Crystal, Space group, Case, Method, Remark, Result
alpha-quartz SiO2, P3221, "N on O's site next to interstitial H, charge -1, spin 1/2, about C1 symmetry, nucleus: O with 2 Si at 1.59 to 1.66 Å, 2.58 Å from the atom with the most spin", HSE06, this charge is never the stable one, smallest-magnitude principal value of the ¹⁷O hyperfine tensor -139 MHz; ¹⁷O principal hyperfine coupling constant (middle by magnitude) -140 MHz; principal component of A(¹⁷O) with the largest absolute value -156 MHz; core spin-polarisation contribution to A_iso(¹⁷O) 1.52 MHz
gas-phase formation of IrClF₅ and AlCl₂F from IrF₆ and AlCl₃ via ligand exchange, -, -, transition-state theory with Eckart tunneling on ωB97M-V//ωB97X-D3(BJ), not checked against measurements; the pair may be trapped as a complex; strong spin-orbit coupling is left out, log10 of the ratio of reaction rate to collision rate at 100 °C in the high-pressure limit -6.4; log10 of the ratio of reaction rate to collision rate at 200 °C in the high-pressure limit -5.9; log10 of the ratio of reaction rate to collision rate at 300 °C in the high-pressure limit -5.6; log10 of the ratio of reaction rate to collision rate at 400 °C in the high-pressure limit -5.3
reaction OH* → H* + O* on Si-terminated tetragonal MoSi2(112) precovered with 14.5 O per nm², -, 1.24 nm² surface supercell, RPBE//rev-vdW-DF2, "the layer has a lower arrangement that the search missed; the surface itself rearranges; counts from the reactant's rearranged layer; the top may be too high, as its layer is in a higher form than the reactant's; may include a further rebuilding of the surface", "coverage-induced shift of the transition-state energy from its clean-surface value, both relative to the gas phase 0.22 eV"
silicon (100) surface in the 2×1 reconstruction with one hydrogen atom bonded to each dimer atom, -, "Cl atom (bonded to Si of the surface) of the adsorbed product of the step Si-H* + MoCl5 → Si-Cl* + MoHCl4, surface coverage 0.85 nm⁻²", HSE06 ΔSCF on r2SCAN+rVV10 geometries, not checked against measurements; the product may have lower forms, ΔBE(Cl 2p3/2) vs. Cl bonded to H in HCl(g) -3.62 eV
sublimation Nb2(C6H7P)4Cl8(s) → Nb2(C6H7P)4Cl8(g) (C6H7P has SMILES Pc1ccccc1), -, "molecular crystal, orthorhombic, Pbca, Z = 4", rev-vdW-DF2, this method missed its lab check on differences between like compounds; this functional's sublimation energies depend on the pseudopotentials, "energy of sublimation in the static-lattice approximation 255.6 kJ/mol; sublimation enthalpy at 298 K, estimated as the static lattice energy magnitude minus 2RT 250.6 kJ/mol; negative of the intermolecular contribution to the lattice energy (−U_inter) 267.2 kJ/mol; ΔE_relax (isolated molecule, crystal geometry → optimized geometry) -11.6 kJ/mol"
free pair of neutral palladium atoms, -, energetically most favorable electronic state identified, scalar-relativistic r2SCAN, -, E_HOMO at R = 2.4 Å -4.79 eV
cubic trimolybdenum silicide, "Pm3̄n, No. 223", substitutional C (C_Si) in the off-centre configuration, PBEsol + defect scattering theory, not checked against measurements, Δρ0/c in the dilute limit 6.05 μΩ cm per at.%
SiH₂Cl₂ on the mixed cobalt/silicon-terminated CoSi (100) surface, -, -, rev-vdW-DF2, "this method missed its lab check on binding energies; some starts fell apart, so it may be short-lived", "ΔG_ads (harmonic approximation, 200 °C, 10 Pa) -0.39 eV; ΔG_ads (harmonic approximation, 300 °C, 10 Pa) -0.13 eV; ΔG_ads (harmonic approximation, 400 °C, 10 Pa) 0.12 eV"
bixbyite diindium trioxide, -, "fluorine–fluorine complex (F_O–Fᵢ), charge +1, spin 1/2, about C1 symmetry, nucleus: In with 6 O at 2.08 to 2.26 Å, 2.16 Å from the atom with the most spin", PBEsol on HSE06 geometries, -, indium-115 quadrupole coupling constant eQV_zz/h 227 MHz; N↑ − N↓ in the atom's Voronoi cell -0.004 electrons
reaction Ru(acac)2* → Ru(acac)* + acac* on Ru/Si-terminated CsCl-type RuSi(110), -, acac: acetylacetonate, harmonic transition-state theory on optB88-vdW//rev-vdW-DF2, the same calculation in rev-vdW-DF2 missed its lab check on barriers; the surface itself rearranges; DFT didn't follow the whole path, log10(kf/s⁻¹) at 200 °C 3.4; log10(kf/s⁻¹) at 300 °C 5.0; log10(kf/s⁻¹) at 400 °C 6.2; log10 of the backward rate constant in site⁻¹ s⁻¹ at 300 °C and unit coverages 7.1
HfF₄(100), -, "reaction Hf* + 4 F* + 4 CH4(g) → Hf vacancy + Hf(CH3)4(g) + 4 HF(g) at a top Hf atom (originally bonded to 6 F), surface unit cell of 1.52 nm²", r2SCAN+rVV10, this method missed its lab check on which materials etch, net reaction energy per atom removed 13.50 eV
polar o-phase (Pca21) ZrO₂ (111) film with 8 layers of metal ions and vacuum on both sides, -, "polarization along c, 1 OH⁻ adsorbed on the positive surface and 1 H⁺ on the negative surface per 46 Å² cell", one-shot HSE06 on r2SCAN+rVV10 orbitals and geometries, not checked against measurements; sensitive to the arrangement of H; the k-mesh can miss a band edge, E_vac − E_CBM(bulk) at the positive polar face 2.07 eV; electron affinity of the P− face measured from the bulk EC 1.52 eV
a-InGaZnO₄, -, "O atom (neighbours Zn at 1.97 Å (which has 5 O), Zn at 2.00 Å (4 O), In at 2.12 Å (5 O), Ga at 2.18 Å (5 O); 3.47 Å from the defect) at an O vacancy (charge +1; the missing O was bonded to 2 In, 1 Ga and 1 Zn; nearest metals Zn at 2.2 Å, In at 2.3 Å, In at 2.3 Å, Ga at 2.5 Å and Zn at 3.3 Å)", r2SCAN, a learned potential made the glass; the structure isn't a minimum in HSE06; it may ionize in a larger cell; this form is never the stable one in HSE06, s-like net spin within the atom's PAW radius 0.007 electrons; p-orbital spin population in the atom's PAW sphere 0.053 electrons
InP, F-43m, "in biaxial tension in (110), equal strains in the plane, free along its normal", PBEsol, not checked against measurements, ideal biaxial strength (first maximum of the true stress) 11.6 GPa; biaxial engineering strain at peak stress 18 %
Mo on Al's site in a stack of amorphous Al2O3 between Mo(110) electrodes with 6.2 more O per nm², -, "1.9 Å from the outermost electrode plane at interface 1, site bonded to 5 O, 8.9×10¹³ cm⁻²", PBEsol, one site in one model; includes another atom's leaving its site, number of electrons transferred from the defect to the electrode (Bader) -0.23; charge state of the Mo atom by Bader charge partitioning 1.21 e
pristine W(110), -, "(1-ethyl-1,4-cyclohexadiene)(ethylbenzene)ruthenium adsorbed, 1.13 nm² surface unit cell", transition-state theory on rev-vdW-DF2//r2SCAN+rVV10, this method missed its lab check on desorption; crowded by its periodic images; the adsorbed molecule has a nearly broken bond, Arrhenius activation energy of molecular desorption at 250 °C 5.02 eV; decadic logarithm of the molecular desorption rate constant in s⁻¹ at 150 °C -38.8; decadic logarithm of the molecular desorption rate constant in s⁻¹ at 250 °C -27.3; decadic logarithm of the molecular desorption rate constant in s⁻¹ at 350 °C -19.6; decadic logarithm of the molecular desorption rate constant in s⁻¹ at 450 °C -14.0
amorphous InGaZnO_x (In/Ga/Zn molar ratio 1/3/6), -, "O atom (bonded to 1 Ga and 3 Zn at 1.84 to 2.11 Å), undefected host, quenched structure no. 4", r2SCAN, such values missed their lab check; a learned potential made the glass, NQCC C_Q for ¹⁷O -3.45 MHz; quadrupolar asymmetry parameter ηQ 0.36
an extra In atom in hydrogenated amorphous silicon nitride (SiN:H) with 20% H, -, "charge +3, Fermi level at mid-gap, mean over cells' lowest sites", r2SCAN+rVV10 on r2SCAN geometries, not checked against measurements; the glass is a bond-switching model; the guest binds to a flaw of the glass in some cells, formation energy with μ_In = E(bulk In) 4.77 eV; solution energy relative to a free indium atom 2.13 eV
hexagonal tantalum(III) nitride, "P6̄m2, No. 187", "V_N–F complex, F coordinated by 6 Ta and 8 N", r2SCAN, -, Bader charge on F -0.83 e; Bader atomic volume of fluorine 8.4 Å^3
hexagonal titanium, "P6₃/mmc, No. 194", 1/3[11̄00](0001) slip, RPBE on r2SCAN geometries, not checked against measurements, unstable SFE with out-of-plane relaxation only 393 mJ/m²; GSFE at full slip (normal relaxation only) 295 mJ/m²
clean CoSi₂(111) with the surface stacking sequence Si/Co/Si, -, "Zr atom (bonded to 4 N, and to 3 Co of the surface) of intact adsorbed Zr(NEtMe)4, surface coverage 0.91 nm⁻²", r2SCAN ΔSCF on r2SCAN+rVV10 geometries, not checked against measurements; less sure for a transition metal in a compound, "core-level Zr 3d5/2 binding-energy shift (relative to Zr bonded to 4 N in gaseous Zr(NEtMe)4, after adding the adsorbate-free surface's work function) 0.64 eV; initial-state part of the Zr 3d5/2 shift (relative to Zr bonded to 4 N in gaseous Zr(NEtMe)4, after adding the adsorbate-free surface's work function) 3.18 eV; final-state (screening) part of the Zr 3d5/2 shift (relative to Zr bonded to 4 N in gaseous Zr(NEtMe)4, after adding the adsorbate-free surface's work function) -2.54 eV"
the gas-phase reaction Cr(CO)5(PF3) → Cr(CO)4(PF3) + CO, -, -, a collision-limit estimate on ωB97M-V//PBE0-D3(BJ), not checked against measurements, "maximum possible log10 k∞ at 200 °C, k∞ in s⁻¹ -0.5; maximum possible log10 k∞ at 300 °C, k∞ in s⁻¹ 2.7; maximum possible log10 k∞ at 400 °C, k∞ in s⁻¹ 5.0"
the reaction Ti(N(CH3)2)4* → Ti(N(CH3)2)3* + N(CH3)2* on Si-terminated C54-TiSi2(111) precovered with 17.6 Ti per nm², -, 1.82 nm² cell, r2SCAN+rVV10//rev-vdW-DF2, "the same calculation in rev-vdW-DF2 missed its lab check on clean surfaces' barriers; the program warned about an electronic state; the barrier may be too high, as the path starts above the reactants' lowest state", transition-state energy relative to the adsorbed reactant 0.30 eV
iridium cluster (n = 6) on a bare TiN(100) substrate, -, "most stable cluster geometry obtained, surface reaction not included", r2SCAN+rVV10, "this method missed its lab check; a larger cell may hold a lower, longer shape", "average adatom–adatom binding energy per atom of the cluster, isolated-adatom reference (positive = attractive) 1.16 eV; single-atom removal energy, referenced to an isolated adatom on the surface 1.31 eV; energy per atom relative to the bulk metal 1.74 eV; mean adsorption energy per atom relative to free atoms (positive = exothermic) 5.84 eV; binding energy relative to separate adsorbed clusters of 4 and 2 atoms (positive if bound) 1.71 eV; binding energy relative to separate adsorbed clusters of 3 and 3 atoms (positive if bound) 2.13 eV"